DFT results

ordered W$_{0.5}$Mo$_{0.5}$SeTe [#187], +2.25% strain along [1$\bar{1}$00], no Poisson relaxation by rVV10 -> average nearest-neighbour interatomic distance 2.674 Å, shortest W–X distance (X in the first shell) 2.603 Å, distance from tungsten to the furthest atom in its first coordination sphere 2.621 Å
La$_{4}$Zr$_{3}$O$_{12}$ [#148], strained +3% in shear between [11$\bar{2}$0] and [0001] by DFT (PBEsol) -> average nearest-neighbour interatomic distance 2.135 Å, shortest La–X distance (X in the first shell) 2.376 Å, distance from lanthanum to the furthest atom in its first coordination sphere 2.574 Å
Sn5S2Se3 [R-3m], on the lattice of Ge5S2Se3 by DFT (PBE) -> average nearest-neighbour interatomic distance 2.768 Å, ⟨d⟩ from the Sn site to its 6 NNs 2.787 Å
W$_{2}$AlN [#194], biaxially strained by -3% in the (11$\bar{2}$0) plane, cell otherwise fixed by DFT (PBE) -> average nearest-neighbour interatomic distance 2.282 Å, shortest Al–X distance (X in the first shell) 2.697 Å, distance from aluminum to the furthest atom in its first coordination sphere 2.836 Å